DFT results

## CdHg2ZnTe4 [I-4], Bi substituting for Cd, 1 in 4
rev-vdW-DF2 results
remark: doubtful: it includes the strain energy of another functional's geometry
ΔE_sub: 1.67 eV